First-principles data

Calculations on LaCu2P2 (I4/mmm, no. 139) with PET-OMat-S (machine-learned potential) yield a VRH shear modulus G of 40.95 GPa, an E_VRH of 107.4 GPa, an elastic constant C11 of 182.9 GPa, an elastic constant C12 of 48.48 GPa, an elastic constant C13 of 64.58 GPa and an elastic constant C33 of 134.4 GPa.

Calculations on RbScTe2 (R-3m, no. 166) with hybrid DFT (HSE06) yield a volume of 34.2 Å³/atom.